Relaxed structures from a DFT study of Si on Ga's site at the Ga core of the 30° Shockley partial in GaP (F-43m)

They can include metastable forms and reference structures, such as a clean host or a free molecule. Learned potentials proposed many of the starting structures, and made any amorphous part.

The defect in the dipole's cell (Ga287P288Si, charge +2, net moment 1 μB), relaxed in r2SCAN:
576
Lattice="20.6184 -18.908 0.9328 19.5518 18.908 -0.8187 0 0 15.4207" pbc="T T T"
P 12.014 9.041 -0.343
Ga 27.619 9.829 -0.274
P 16.532 5.897 -0.174
Ga 25.431 6.68 -0.193
P 18.737 9.034 -0.157
P 25.409 9.032 -0.199
Ga 14.257 9.822 -0.228
Ga 20.964 9.816 -0.15
P 14.282 12.194 -0.207
P 21.068 2.743 -0.063
Ga 16.596 3.54 -0.108
Ga 23.278 3.536 -0.087
P 23.219 5.891 -0.142
Ga 18.761 6.675 -0.142
P 20.967 12.176 -0.118
Ga 16.527 12.968 -0.131
Ga 23.188 12.959 -0.144
P 23.209 15.318 -0.073
P 16.586 15.333 -0.05
Ga 18.832 16.133 -0.022
P 12.472 -0.444 0.142
Ga 14.627 0.395 0.055
Ga 21.182 0.386 0.052
Ga 25.837 -2.752 0.239
Ga 12.494 -2.809 0.278
P 28.17 -6.673 0.392
P 30.431 -3.453 0.398
Ga 10.316 -6.058 0.451
Ga 30.408 -5.855 0.483
P 10.346 -3.745 0.457
P 8.07 -6.74 0.572
Ga 5.862 -2.793 0.689
Ga 32.699 -2.738 0.816
P 5.903 -0.415 0.824
Ga 3.755 0.422 0.928
P 39.625 -0.405 1.054
Ga 37.425 0.403 1.11
P 32.909 -0.379 1.212
P 4.058 2.77 1.155
Ga 6.329 3.539 1.22
P 6.384 5.901 1.32
Ga 33.195 3.638 1.439
P 33.209 5.973 1.476
Ga 8.639 6.655 1.502
P 9.212 -0.604 1.617
P 10.985 2.694 1.626
P 30.979 2.91 1.633
Ga 28.76 6.721 1.608
P 28.748 9.065 1.628
Ga 10.893 9.847 1.56
Ga 13.213 3.527 1.734
P 13.161 5.89 1.659
P 26.558 5.907 1.725
Ga 15.398 6.677 1.738
P 15.382 9.042 1.714
Ga 24.296 9.814 1.738
P 17.723 2.747 1.843
P 24.402 2.747 1.842
Ga 26.597 3.554 1.783
P 19.882 5.889 1.794
Ga 22.102 6.674 1.786
P 22.077 9.031 1.774
Ga 17.619 9.82 1.768
P 17.633 12.184 1.8
P 24.293 12.169 1.766
Ga 19.865 12.969 1.819
P 28.929 -0.396 1.95
Ga 24.546 0.393 1.942
Ga 19.944 3.532 1.853
P 19.913 15.331 1.899
Ga 22.142 16.13 1.882
P 15.653 -0.401 2.035
P 22.337 -0.403 1.975
Ga 11.304 0.371 1.996
Ga 17.863 0.392 1.995
Ga 30.982 0.636 2.047
P 18.012 -16.139 2.117
Ga 20.241 -15.34 2.086
P 20.239 -3.542 2.11
Ga 15.779 -2.758 2.135
Ga 22.462 -2.76 2.114
P 20.298 -12.981 2.163
Ga 15.878 -12.168 2.22
Ga 22.532 -12.196 2.175
P 15.873 -9.818 2.244
P 22.552 -9.834 2.204
Ga 24.789 -9.056 2.248
Ga 18.096 -9.037 2.203
P 18.072 -6.681 2.188
P 24.782 -6.69 2.224
Ga 20.296 -5.9 2.174
P 13.574 -3.562 2.223
P 26.981 -3.538 2.208
Ga 13.614 -5.92 2.263
Ga 27.017 -5.907 2.294
Ga 9.19 -2.891 2.309
Ga 29.217 -2.743 2.263
P 29.278 -9.87 2.394
Ga 11.42 -9.072 2.369
P 11.406 -6.726 2.398
P 31.532 -6.675 2.445
Ga 6.956 -5.962 2.513
Ga 33.785 -5.927 2.648
P 6.974 -3.612 2.563
Ga 7.21 0.388 2.631
P 33.839 -3.558 2.729
Ga 36.105 -2.783 2.821
P 2.721 -0.409 2.859
Ga 0.524 0.404 2.914
P 36.326 -0.419 3.025
Ga 34.157 0.401 3.111
P 7.498 2.706 3.135
P 34.261 2.774 3.322
Ga 32.101 6.735 3.425
Ga 9.779 3.44 3.479
P 9.773 5.831 3.461
P 29.863 6.02 3.541
P 12.014 9.038 3.514
Ga 29.855 3.706 3.555
Ga 12.012 6.657 3.563
Ga 14.255 9.822 3.632
Ga 27.633 9.829 3.576
P 14.35 2.74 3.704
P 27.711 2.771 3.707
P 16.526 5.89 3.682
P 23.228 5.892 3.711
Ga 18.757 6.673 3.714
Ga 25.44 6.688 3.659
P 18.738 9.034 3.698
P 25.416 9.041 3.654
Ga 20.966 9.819 3.705
P 14.276 12.193 3.657
P 20.977 12.181 3.735
Ga 16.52 12.967 3.73
Ga 23.202 12.97 3.709
P 21.074 2.744 3.789
Ga 16.586 3.529 3.75
Ga 23.282 3.535 3.766
P 16.572 15.331 3.818
P 23.254 15.334 3.779
Ga 18.814 16.129 3.84
P 19.01 -0.401 3.913
P 25.611 -0.409 3.913
Ga 14.476 0.39 3.933
Ga 21.216 0.389 3.894
Ga 27.784 0.405 3.855
P 21.33 -16.138 4.009
Ga 23.573 -15.342 4.022
Ga 19.117 -2.758 4.028
P 12.232 -0.42 4.04
Ga 16.925 -15.333 4.063
P 16.968 -12.975 4.132
P 23.64 -12.982 4.106
Ga 19.193 -12.188 4.099
P 19.203 -9.829 4.128
Ga 21.432 -9.047 4.128
P 21.414 -6.687 4.11
Ga 16.957 -5.903 4.117
Ga 23.645 -5.911 4.136
P 23.591 -3.55 4.065
P 16.905 -3.547 4.058
Ga 12.441 -2.773 4.138
Ga 25.817 -2.764 4.101
Ga 25.884 -12.206 4.171
P 25.914 -9.838 4.19
Ga 14.763 -9.045 4.184
P 14.741 -6.693 4.175
P 28.168 -6.678 4.247
P 12.548 -9.837 4.267
Ga 28.158 -9.059 4.296
Ga 10.261 -5.902 4.314
Ga 30.409 -5.864 4.34
P 10.222 -3.512 4.327
P 30.435 -3.469 4.253
P 8.063 -6.726 4.425
Ga 5.934 -2.792 4.537
P 6.179 -0.425 4.633
Ga 32.715 -2.763 4.653
Ga 3.933 0.395 4.75
P 39.567 -0.409 4.931
Ga 30.965 0.635 4.947
P 33.014 -0.413 5.018
Ga 37.373 0.405 4.999
P 4.088 2.757 5.001
Ga 6.347 3.527 5.061
P 6.393 5.894 5.164
Ga 33.2 3.629 5.27
P 33.21 5.967 5.331
P 30.985 2.899 5.429
Ga 8.643 6.654 5.35
Ga 10.893 9.848 5.416
P 10.943 2.67 5.506
P 13.149 5.872 5.519
Ga 28.75 6.739 5.495
P 28.744 9.078 5.496
Ga 13.193 3.503 5.599
Ga 26.586 3.559 5.625
P 19.884 5.889 5.647
P 26.552 5.913 5.584
Ga 15.391 6.666 5.595
Ga 22.105 6.672 5.638
P 15.38 9.033 5.57
P 22.077 9.028 5.628
Ga 17.618 9.814 5.622
Ga 24.296 9.81 5.592
P 24.288 12.163 5.625
P 17.728 2.747 5.694
P 24.393 2.747 5.701
Ga 19.948 3.531 5.705
P 17.636 12.178 5.652
Ga 19.869 12.967 5.67
P 19.921 15.33 5.744
Ga 22.15 16.134 5.723
P 15.675 -0.405 5.832
P 29.019 -0.368 5.759
Ga 17.879 0.392 5.814
Ga 24.503 0.391 5.827
Ga 20.23 -15.339 5.947
P 22.306 -0.407 5.85
P 17.999 -16.138 5.979
P 20.293 -12.979 6.02
Ga 22.527 -12.191 6.032
P 18.068 -6.683 6.049
Ga 20.291 -5.903 6.033
P 13.578 -3.566 6.044
P 20.232 -3.545 5.971
Ga 15.782 -2.762 5.974
Ga 22.453 -2.764 5.973
Ga 11.176 0.362 6.045
Ga 15.877 -12.17 6.075
P 15.872 -9.819 6.104
P 22.551 -9.83 6.059
Ga 24.788 -9.053 6.106
Ga 18.094 -9.039 6.061
P 24.784 -6.687 6.079
Ga 13.619 -5.923 6.103
Ga 27.021 -5.901 6.149
P 26.989 -3.53 6.06
Ga 29.226 -2.719 6.104
P 29.28 -9.872 6.247
Ga 11.42 -9.072 6.194
P 11.409 -6.728 6.191
P 31.529 -6.676 6.304
Ga 6.952 -5.976 6.378
Ga 9.158 -2.89 6.376
Ga 33.777 -5.915 6.511
P 6.95 -3.629 6.455
P 33.818 -3.541 6.604
Ga 36.083 -2.77 6.685
P 2.754 -0.402 6.652
Ga 0.551 0.404 6.724
Ga 7.08 0.405 6.685
P 36.228 -0.4 6.911
Ga 34.025 0.444 7.034
P 7.46 2.734 7.012
P 9.155 -0.598 7.062
P 34.231 2.797 7.188
Ga 9.756 3.46 7.349
P 9.765 5.843 7.319
Ga 32.092 6.739 7.278
Ga 29.87 3.602 7.403
P 29.878 5.952 7.391
Ga 12.009 6.659 7.418
P 12.015 9.039 7.368
Ga 27.62 9.828 7.437
P 16.533 5.896 7.536
Ga 25.431 6.682 7.518
P 25.409 9.034 7.511
Ga 14.257 9.822 7.485
P 14.282 12.194 7.508
P 14.373 2.74 7.557
P 21.067 2.742 7.648
P 27.697 2.779 7.552
Ga 16.597 3.539 7.602
Ga 23.276 3.534 7.624
P 23.22 5.89 7.569
Ga 18.763 6.674 7.568
P 18.738 9.033 7.553
Ga 20.965 9.815 7.56
P 20.968 12.175 7.592
Ga 16.527 12.968 7.58
Ga 23.189 12.958 7.566
P 23.21 15.317 7.637
P 25.661 -0.4 7.746
Ga 27.854 0.435 7.658
P 16.586 15.333 7.661
Ga 18.831 16.133 7.688
P 18.969 -0.4 7.778
Ga 14.629 0.395 7.765
Ga 21.181 0.385 7.762
P 21.34 -16.14 7.855
Ga 16.91 -15.335 7.923
Ga 23.583 -15.345 7.866
P 16.887 -3.543 7.916
P 23.594 -3.547 7.918
Ga 19.103 -2.757 7.886
Ga 25.82 -2.757 7.948
P 12.473 -0.444 7.852
P 16.963 -12.977 7.989
P 23.644 -12.985 7.953
Ga 19.19 -12.19 7.957
Ga 25.89 -12.215 8.019
P 19.204 -9.831 7.984
P 25.916 -9.844 8.043
Ga 14.752 -9.043 8.04
Ga 21.432 -9.048 7.984
P 14.726 -6.688 8.033
P 21.417 -6.688 7.966
Ga 16.945 -5.901 7.974
Ga 23.647 -5.909 7.99
Ga 12.495 -2.809 7.989
P 12.528 -9.819 8.122
Ga 28.158 -9.062 8.15
P 28.165 -6.68 8.103
P 30.421 -3.462 8.108
Ga 10.316 -6.058 8.162
Ga 30.403 -5.857 8.195
P 10.347 -3.745 8.168
P 8.071 -6.741 8.282
Ga 5.863 -2.794 8.398
Ga 32.685 -2.718 8.53
P 5.904 -0.416 8.533
Ga 3.756 0.422 8.638
P 39.616 -0.405 8.766
Ga 37.411 0.401 8.822
P 32.846 -0.36 8.941
P 4.059 2.77 8.866
Ga 6.33 3.539 8.931
P 6.384 5.901 9.031
Ga 33.172 3.625 9.147
P 33.204 5.964 9.185
Ga 8.639 6.654 9.213
P 9.213 -0.604 9.326
P 10.985 2.694 9.336
P 30.96 2.891 9.334
Ga 28.755 6.73 9.327
P 28.746 9.072 9.345
Ga 10.894 9.846 9.27
Ga 13.213 3.527 9.445
P 13.161 5.889 9.37
P 26.555 5.91 9.437
Ga 15.399 6.676 9.449
P 15.384 9.04 9.425
Ga 24.297 9.814 9.449
Ga 26.593 3.557 9.49
P 19.883 5.889 9.505
Ga 22.103 6.673 9.497
P 22.078 9.03 9.484
Ga 17.62 9.819 9.478
P 17.635 12.183 9.509
P 24.294 12.169 9.476
Ga 19.867 12.968 9.529
P 28.886 -0.399 9.62
P 17.724 2.746 9.554
P 24.399 2.748 9.556
Ga 19.945 3.531 9.564
P 19.915 15.331 9.607
Ga 22.144 16.129 9.592
P 15.654 -0.4 9.747
P 22.326 -0.405 9.693
Ga 11.305 0.371 9.706
Ga 17.865 0.392 9.707
Ga 24.53 0.392 9.661
P 18.009 -16.142 9.825
Ga 20.239 -15.342 9.796
P 20.236 -3.544 9.822
Ga 15.78 -2.758 9.846
Ga 22.457 -2.762 9.826
P 20.296 -12.983 9.874
Ga 15.872 -12.172 9.929
Ga 22.53 -12.198 9.886
P 22.55 -9.836 9.914
Ga 18.093 -9.04 9.913
P 18.07 -6.684 9.899
P 24.777 -6.694 9.934
Ga 20.293 -5.902 9.885
P 13.575 -3.561 9.934
P 26.968 -3.545 9.915
Ga 30.923 0.635 9.934
P 15.871 -9.821 9.955
Ga 24.786 -9.058 9.958
Ga 13.614 -5.919 9.974
Ga 27.011 -5.911 10.002
Ga 9.19 -2.891 10.019
Ga 29.193 -2.732 9.954
P 29.279 -9.87 10.105
Ga 11.42 -9.071 10.082
P 11.406 -6.724 10.11
P 31.534 -6.676 10.154
Ga 6.957 -5.963 10.223
P 6.974 -3.612 10.273
Ga 7.211 0.388 10.341
Ga 33.783 -5.917 10.36
P 33.835 -3.543 10.439
Ga 36.105 -2.783 10.531
P 2.722 -0.409 10.568
Ga 0.525 0.405 10.621
P 36.315 -0.42 10.745
Ga 34.137 0.385 10.817
P 7.498 2.706 10.846
P 34.262 2.763 11.021
Ga 32.1 6.732 11.131
Ga 9.779 3.44 11.19
Ga 29.865 3.704 11.247
P 9.774 5.831 11.171
P 12.015 9.038 11.224
P 29.864 6.018 11.259
Ga 12.012 6.657 11.273
Ga 14.256 9.822 11.341
Ga 27.631 9.833 11.29
P 14.35 2.74 11.415
P 27.716 2.772 11.41
P 16.526 5.889 11.392
P 23.227 5.893 11.423
Ga 18.758 6.672 11.424
Ga 25.439 6.689 11.371
P 18.738 9.034 11.408
P 25.415 9.042 11.366
Ga 20.966 9.819 11.415
P 14.278 12.194 11.364
P 20.978 12.181 11.445
Ga 16.523 12.966 11.44
Ga 23.203 12.97 11.42
Ga 27.785 0.403 11.531
P 21.074 2.744 11.502
Ga 16.586 3.529 11.461
Ga 23.282 3.536 11.478
P 16.576 15.33 11.526
P 23.254 15.334 11.489
Ga 18.817 16.129 11.548
P 19.01 -0.401 11.628
P 25.612 -0.406 11.631
Ga 14.475 0.39 11.644
Ga 21.215 0.389 11.613
P 21.331 -16.138 11.718
Ga 23.574 -15.342 11.732
Ga 19.117 -2.758 11.741
Ga 16.924 -15.336 11.769
P 16.966 -12.977 11.84
P 23.641 -12.981 11.816
Ga 19.192 -12.189 11.809
P 19.202 -9.829 11.838
Ga 21.432 -9.047 11.838
P 21.415 -6.687 11.822
Ga 16.957 -5.904 11.828
Ga 23.646 -5.91 11.847
P 16.904 -3.548 11.769
P 23.592 -3.549 11.777
Ga 12.441 -2.772 11.848
Ga 25.818 -2.759 11.809
P 12.232 -0.419 11.75
Ga 25.885 -12.204 11.881
P 25.916 -9.836 11.9
Ga 14.763 -9.046 11.894
P 14.741 -6.695 11.886
P 30.433 -3.464 11.944
P 12.548 -9.84 11.978
Ga 28.159 -9.057 12.006
P 28.17 -6.674 11.955
Ga 10.261 -5.9 12.026
Ga 30.411 -5.862 12.045
P 10.222 -3.511 12.038
P 8.062 -6.723 12.138
Ga 5.934 -2.792 12.247
P 6.18 -0.425 12.343
Ga 32.702 -2.749 12.361
Si 30.994 0.646 12.448
Ga 3.934 0.396 12.459
P 39.573 -0.409 12.639
Ga 37.382 0.408 12.704
P 4.088 2.758 12.71
P 32.973 -0.368 12.778
Ga 6.348 3.527 12.771
P 6.394 5.895 12.874
Ga 33.213 3.606 12.968
P 33.202 5.948 13.038
P 30.998 2.818 13.115
Ga 8.644 6.655 13.06
Ga 10.894 9.85 13.125
P 10.942 2.67 13.216
P 13.149 5.873 13.229
Ga 28.75 6.738 13.205
P 28.745 9.078 13.209
Ga 13.192 3.503 13.31
Ga 26.593 3.557 13.328
P 26.553 5.911 13.295
Ga 15.391 6.666 13.304
Ga 22.103 6.673 13.349
P 15.381 9.032 13.279
P 22.076 9.029 13.339
Ga 17.618 9.814 13.332
Ga 24.295 9.811 13.304
P 24.287 12.164 13.337
P 29.126 -0.312 13.414
P 17.728 2.747 13.405
P 24.398 2.749 13.414
Ga 19.947 3.532 13.417
P 19.883 5.889 13.358
P 17.637 12.178 13.362
Ga 19.869 12.967 13.38
Ga 22.15 16.134 13.433
P 15.673 -0.406 13.543
Ga 17.877 0.392 13.527
Ga 24.516 0.394 13.545
P 19.922 15.33 13.454
P 22.316 -0.405 13.567
P 18.002 -16.135 13.686
Ga 20.233 -15.336 13.656
P 20.296 -12.976 13.73
Ga 22.53 -12.187 13.742
Ga 20.292 -5.903 13.744
P 20.235 -3.544 13.683
Ga 15.781 -2.762 13.685
Ga 22.456 -2.762 13.686
Ga 15.872 -12.18 13.783
P 15.869 -9.826 13.814
P 22.556 -9.824 13.769
Ga 18.092 -9.043 13.771
Ga 24.794 -9.044 13.816
P 18.068 -6.685 13.759
P 24.795 -6.674 13.789
Ga 13.619 -5.923 13.814
P 13.577 -3.567 13.755
P 27.013 -3.501 13.766
Ga 29.261 -2.696 13.803
Ga 11.175 0.362 13.755
Ga 11.42 -9.073 13.904
P 11.408 -6.729 13.901
Ga 27.036 -5.883 13.857
P 29.281 -9.869 13.957
P 31.531 -6.671 14.011
Ga 6.95 -5.973 14.09
Ga 9.157 -2.889 14.087
Ga 33.78 -5.912 14.214
P 6.949 -3.627 14.166
P 33.824 -3.534 14.301
Ga 36.092 -2.769 14.392
P 2.757 -0.402 14.361
Ga 0.556 0.406 14.433
Ga 7.079 0.406 14.395
P 36.248 -0.399 14.615
Ga 34.061 0.456 14.744
P 7.46 2.734 14.723
P 9.154 -0.597 14.773
P 34.242 2.805 14.898
P 9.765 5.844 15.029
Ga 32.097 6.735 14.985
Ga 9.755 3.46 15.059
Ga 29.888 3.577 15.101
P 29.889 5.932 15.089
Ga 12.009 6.66 15.128
P 14.372 2.74 15.268
P 27.71 2.781 15.262
Ga 27.92 0.447 15.364
P 18.97 -0.399 15.488
P 25.712 -0.394 15.452
P 21.341 -16.138 15.565
Ga 16.921 -15.329 15.633
Ga 23.583 -15.343 15.576
P 16.887 -3.543 15.626
P 23.608 -3.54 15.628
Ga 19.104 -2.756 15.596
P 16.966 -12.973 15.699
P 23.645 -12.983 15.663
Ga 19.193 -12.186 15.666
Ga 25.891 -12.213 15.729
P 19.207 -9.827 15.694
Ga 14.752 -9.044 15.749
Ga 21.436 -9.044 15.694
P 14.726 -6.689 15.743
P 21.422 -6.683 15.676
Ga 16.945 -5.901 15.684
Ga 23.654 -5.903 15.7
P 12.529 -9.823 15.831
P 25.918 -9.841 15.753
Ga 28.16 -9.059 15.859
